Computed values

1. aqueous conversion of [Hg(SO4)2(H2O)4]²⁻ (octahedral, singlet, ligand bound by 2 sulfuryl O) to [Hg(SO4)2(H2O)3]²⁻ (square pyramidal, singlet, ligand bound by 2 sulfuryl O), balanced by liquid water; ligand, in any protonation state: sulfate: PBE0-D3(BJ)/SMD//B3LYP-D4 with no outer waters (remark: not checked against measurements) standard Gibbs energy change at 25 °C -12.6 kJ mol⁻¹
2. aqueous conversion of [Cu(C10H13N2O8)]⁻ (distorted octahedral, doublet, ligand bound by 2 amine N and 4 carboxyl O, protonated at carboxyl O) to [Cu(C10H13N2O8)(H2O)]⁻ (octahedral, doublet, ligand bound by 2 amine N and 3 carboxyl O, protonated at carboxyl O), balanced by liquid water; ligand, in any protonation state: ethylenediaminetetraacetate: ωB97M-V/SMD//B3LYP-D4 with no outer waters (remark: not checked against measurements) standard Gibbs energy change at 25 °C 10.8 kJ mol⁻¹
3. aqueous conversion of [Ca(H2SiO4)(H2O)6] (capped octahedral, singlet, ligand bound by 1 O, protonated at O ×2) to [Ca(H3SiO4)(OH)(H2O)5] (capped trigonal prismatic, singlet, ligand bound by 1 O, protonated at O ×3), balanced by liquid water; ligand, in any protonation state: silicate: ωB97M-V/SMD//B3LYP-D4 with 12 explicit outer waters and a learned potential's vibrations (remark: not checked against measurements; unsure by about 10 kJ/mol) standard Gibbs energy change at 25 °C 12.0 kJ mol⁻¹
4. aqueous conversion of [La(C2H4NO2)(OH)(H2O)7]⁺ (tricapped trigonal prismatic, singlet, ligand bound by 1 carboxyl O) to [La(C2H4NO2)(OH)(H2O)6]⁺ (dodecahedral, singlet, ligand bound by 1 carboxyl O), balanced by liquid water; ligand, in any protonation state: glycinate: r²SCAN-D4/SMD//B3LYP-D4 with no outer waters (remark: not checked against measurements) standard Gibbs energy change at 25 °C 1.8 kJ mol⁻¹
5. aqueous conversion of [Ni(H2O2)(O2)(H2O)4]⁺ (octahedral, quartet, ligand bound by 1 O and 1 OH, protonated at O and coordinated O) to [Ni(H2O2)(O2)(H2O)3]⁺ (square pyramidal, doublet, ligand bound by 1 O and 1 OH, protonated at O and coordinated O), balanced by liquid water; ligand, in any protonation state: peroxide: PBE0-D3(BJ)/SMD//B3LYP-D4 with no outer waters (remark: not checked against measurements; a ligand is largely a radical, so the oxidation state is only formal) standard Gibbs energy change at 25 °C 49.2 kJ mol⁻¹
6. aqueous conversion of [Sr(C4H5O6)(H2O)7]⁺ (dodecahedral, singlet, ligand bound by 1 carboxyl O, protonated at alcohol O ×2 and carboxyl O) to [Sr(C4H5O6)(H2O)6]⁺ (capped square antiprismatic, singlet, ligand bound by 2 alcohol OH and 1 carboxyl O, protonated at carboxyl O and coordinated alcohol O ×2), balanced by liquid water; ligand, in any protonation state: L-tartrate: ωB97M-V/SMD//B3LYP-D4 with no outer waters (remark: not checked against measurements) standard Gibbs energy change at 25 °C 5.5 kJ mol⁻¹
7. aqueous conversion of [MoO2(C2HO4)2(H2O)] (distorted octahedral, singlet, ligand bound by 3 carboxyl O, protonated at carboxyl O ×2) to [MoO2(C2HO4)2] (octahedral, singlet, ligand bound by 4 carboxyl O, protonated at carboxyl O ×2), balanced by liquid water; ligand, in any protonation state: oxalate: PBE0-D3(BJ)/SMD//B3LYP-D4 with no outer waters (remark: not checked against measurements) standard Gibbs energy change at 25 °C -11.2 kJ mol⁻¹
8. aqueous conversion of [Hf(C6H4NO2)(OH)5]²⁻ (pentagonal bipyramidal, singlet, ligand bound by 1 carboxyl O and 1 ring N) to [Hf(C6H4NO2)(OH)5]²⁻ (octahedral, singlet, ligand bound by 1 carboxyl O), ligand, in any protonation state: picolinate: r²SCAN-D4/SMD//B3LYP-D4 with no outer waters (remark: not checked against measurements) standard Gibbs energy change at 25 °C -3.0 kJ mol⁻¹
9. aqueous conversion of [Ti(C6H6O7)(OH)(H2O)2] (octahedral, doublet, ligand bound by 1 alcohol OH and 2 carboxyl O, protonated at carboxyl O and coordinated alcohol O) to [Ti(C6H5O7)(H2O)3] (octahedral, doublet, ligand bound by 1 alcohol O and 2 carboxyl O, protonated at carboxyl O), balanced by liquid water; ligand, in any protonation state: citrate: ωB97M-V/SMD//B3LYP-D4 with 12 explicit outer waters and a learned potential's vibrations (remark: not checked against measurements; unsure by about 10 kJ/mol) standard Gibbs energy change at 25 °C 7.0 kJ mol⁻¹
10. aqueous conversion of [Cd(C2O4)2(H2O)2]²⁻ (distorted octahedral, singlet, ligand bound by 4 carboxyl O) to [Cd(C2O4)2(H2O)]²⁻ (trigonal bipyramidal, singlet, ligand bound by 4 carboxyl O), balanced by liquid water; ligand, in any protonation state: oxalate: ωB97M-V/SMD//B3LYP-D4 with no outer waters (remark: not checked against measurements) standard Gibbs energy change at 25 °C -0.3 kJ mol⁻¹
11. aqueous conversion of [Ce(C2HO4)(H2O)8]³⁺ (capped square antiprismatic, singlet, ligand bound by 1 carboxyl O, protonated at carboxyl O) to [Ce(C2HO4)(H2O)6]³⁺ (square antiprismatic, singlet, ligand bound by 2 carboxyl O, protonated at carboxyl O), balanced by liquid water; ligand, in any protonation state: oxalate: LC-ωPBE-D3(BJ)/SMD//B3LYP-D4 with no outer waters (remark: not checked against measurements) standard Gibbs energy change at 25 °C -23.8 kJ mol⁻¹
12. the aqueous conversion of [Ce(H2P2O7)(H2O)7]⁺ (capped square antiprismatic, doublet, ligand bound by 2 phosphoryl O, protonated at phosphoryl O ×2) to [Ce(H2P2O7)(H2O)7]⁺ (dodecahedral, doublet, ligand bound by 1 phosphoryl O, protonated at phosphoryl O ×2), ligand, in any protonation state: pyrophosphate: LC-ωPBE-D3(BJ)/SMD//B3LYP-D4 with no outer waters (remark: not checked against measurements) standard Gibbs energy change at 25 °C 7.8 kJ mol⁻¹